First-principles data

| Compound | Symmetry | System | Functional | Remark | Result |
|---|---|---|---|---|---|
| (1 0 0)-oriented RhAl8 surface | I4/mmm | 8.4 Å thick | r2SCAN+SOC | - | work function Φ 4.00 eV |
| Zr6GaBi | Pm-3 | Sc on the Zr site (ScZr), 1 out of 24 | HSE | - | energy of substitution -0.13 eV |
| NaCuAgPS4 | I-4 | - | HSE | - | atomic volume 20.8 Å3/atom |
| (0001)-oriented MoPt3Pd3 surface | P6_3/m | 4.5 Å thick | r2SCAN+rVV10 | - | surface energy per unit area 2.20 J m-2 |
| SrPS4 | P-1 | (001) surface, 14.9 Å film | r²SCAN | - | ionization energy 6.24 eV |
| NpCu2Ge2 | I4/mmm | Mn substituting for Cu, 1 in 10 | r²SCAN | doubtful: it includes the strain energy of another functional's geometry | energy of substitution -0.26 eV |
| (1 1 0)-oriented V2Ir3Zn surface | P4/mmm | 7.9 Å thick | r2SCAN+SOC | - | work function Φ 4.98 eV |
| La2ZnPtO6 | P2_1/c | S on the O site (SO) (site 3 of 3), 1 out of 24 | HSE | - | theoretical largest energy gap near the Fermi level 3.055 eV; theoretical gap between the highest occupied and lowest unoccupied levels 3.055 eV |